* Rb2Na4Ni2O5 in Pnnm, #58: r2SCAN+rVV10 volume 15.6 Å³/atom
* CuZnP2O7 in C2, #5: r2SCAN+U largest atomic magnetic moment 0.77 μB, net magnetization 0.00 T, magnetic energy difference ΔE = E_other − EFM (lowest-energy other order) -4 meV per magnetic atom
* ZnIn2SnP4(001) in I-4, #82: r2SCAN γ_surf 0.89 J/m^2
* LiC3O3N3H3Cl in R3m, #160: diffusion Monte Carlo on cohesion (with LDA's fixed nodes) DMC cohesive energy 4.85 eV atom⁻¹
* GeI3(010) in Pnma, #62: r2SCAN+rVV10 γ_surf 0.11 J/m^2
* Li4PdAl3(001) in P-4m2, #115: r2SCAN γ_surf 1.02 J/m^2
* MnPd3Cu4 in Immm, #71: r2SCAN magnetic moment 0.00 Bohr magnetons per atom
* Mg2TaN3 in Cmc21, #36: the RPA on the volume (on r2SCAN's orbitals) RPA equilibrium volume 13.15 Å³/atom
* MgZn2P2 in P-3m1, #164: r2SCAN rigidity modulus 44 GPa, modulus of elasticity 111 GPa
* La2GdO3 in Immm, #71: r2SCAN rigidity modulus 71 GPa, modulus of elasticity 181 GPa
* Heusler Cu2TiIn(110): r2SCAN γ_surf 1.54 J/m^2
* Zr3Ni4Sb4 in I-42m, #121: r2SCAN+DMFT at 600 K with a fixed double counting magnetic-ion contribution to the states at the poorer edge of the DMFT gap (0 if there is no gap or a wide band sets it) 0.00 %